First-principles data

- non-crystalline InGaZnO$_4$, Zn atom (bonded to 4 O; 2.51 Å from the defect) at interstitial H (charge -1; as a hydroxyl; nearest metals Zn at 2.4 Å, Zn at 2.5 Å, In at 2.6 Å, Zn at 3.0 Å and Ga at 3.4 Å): r2SCAN (remark: such values missed their lab check; a learned potential made the glass; metals trap two of the electrons, and in HSE06 such forms are almost never as stable as charge +1) ⁶⁷Zn C_Q 31.8 MHz, electric field gradient asymmetry parameter 0.36